Calculated properties

VIr3 in Pm-3m, W substituting for V, 1 in 8
functional: OFR2
DOS within ~0.4 eV of E_F: 0.639 states/eV per atom

TlCuTiTe3 in P-1, neutral Te-on-Ti antisite, 36-atom cell
functional: TPSSh
remark: doubtful
theoretical largest E_g near the Fermi energy: 0.532 eV
theoretical gap between the highest occupied and lowest unoccupied levels: 0.532 eV

ZnAl2Se3Te in P1, neutral Te vacancy, 35-atom cell, from the pure elements
functional: r2SCAN+D4
remark: doubtful: it includes the strain energy of another functional's geometry
energy of formation: 3.10 eV

MgSnFeF6 in C2, (100) surface, 10.5 Å film
functional: r2SCAN+rVV10
highest spin moment of any atom: 3.518 μ_B

Cu3AsSe4 in Pmn21, (010) surface, film 13.4 angstroms in thickness
functional: DFT-LDA
DOS within ~0.2 eV of E_F: 0.522 states/eV per atom

La3Pt2NiIn3 in P31m, In_i⁰ center, supercell size: 27 atoms, reference: pure elements
functional: DFT (r2SCAN)
energy of formation: 2.56 eV

NaHg2GaO4 in I-42m
functional: DFT (PBEsol)
B_0: 79 GPa

wurtzite-stannite Cu2ZnSiS4
functional: rMS-RPBEl
theoretical largest E_g near the Fermi energy: 1.723 eV
theoretical gap between the highest occupied and lowest unoccupied levels: 1.723 eV
experiment: band gap 2.94 eV (orthorhombic, wurtzite-derived)

ordered CdS0.25Te0.75 in Pmn21
functional: DFT (r2SCAN)
E_form: -0.62 eV/atom

MgZn5S4Se2 in Cm, Se_Zn⁰ center (site 5 of 5), supercell size: 24 atoms, reference: pure elements
functional: DFT (r2SCAN)
energy of formation: 4.19 eV

Cd4SnSe5 in I4/mmm, (100) surface, film 8.1 angstroms in thickness
functional: DFT (r2SCAN)
theoretical E_g^dir: 1.534 eV

β-AgGaO2, Al_Ga center, substituted fraction x = 1/8
functional: DFT (r2SCAN)
remark: doubtful
substitutional energy: -3.03 eV